DFT results

With HISS, we obtain for interstitial H in amorphous In-Sn-Zn-O with an In:Sn:Zn atomic ratio of 3:1:2 (145-atom sample no. 5) (remark: a learned potential made the glass; the activation energy is too high, to judge by measurements on In-Ga-Zn oxides) a long-range migration barrier from the deepest site (charge +1) of 1.42 eV.